Simulation summary

formula	space group	system	theory	remark	result
Ba2FO3Y(100)	P4/nmm, No. 129	film thickness 4.3 Å	TM	-	conduction band minimum below the vacuum level 1.32 eV
HfSSe	P3m1, No. 156	neutral S self-interstitial, 45-atom host supercell, chemical potentials taken from the elemental phases	DFT-LDA	doubtful: it includes the strain energy of another functional's geometry	defect formation enthalpy ΔH_f 0.47 eV
Ba4Al5	P63/mmc	Cs substituting for Ba (10-fold site), 1 in 16	r2SCAN meta-GGA	doubtful: the cells may be in different spin or electronic states, so their differences needn't come from the stated change	ΔE_sub 0.58 eV
Au3In3Sn2(110)	Pmm2, No. 25	film thickness 4.8 Å	HSE06 hybrid DFT	-	vacuum work function 4.49 eV
chalcopyrite CuInSe2	I-42d, No. 122	Au-on-Cu substitution, site fraction 1/8	vdW-DF3-opt1	doubtful: it includes the strain energy of another functional's geometry	ΔE_sub 0.69 eV
Hf2S3Se	P21/m, No. 11	-	rVV10	-	lowest zone-centre optic mode frequency (negative when imaginary) 22.05 cm⁻¹
CuGa2Sc2(100)	P4/mbm, No. 127	film thickness 12.9 Å	MS1	-	average DOS within approximately ±0.2 eV of the Fermi level 0.736 states/eV per atom
Ru2Al3	I4/mmm	-	rev-vdW-DF2	-	average DOS within approximately ±0.4 eV of the Fermi level 0.331 states/eV per atom